Computed values

bare TiN(100), inhibitor layer of N,N-dimethylaniline (bound by PhNMe2 → C8H10N* + ½ H2), 1.78 nm² cell, 0.6 molecules per nm²; r2SCAN+rVV10 (remark: its electronic state is in doubt); mean length of the N-Ti bonds to the surface 2.41 Å; mean length of the C-Ti bonds to the surface 2.22 Å; mean Bader charge of a molecule's largest adsorbed fragment -0.65 e; change in the cell's dipole moment from the uninhibited surface (positive if its positive end points outward) -0.09 e Å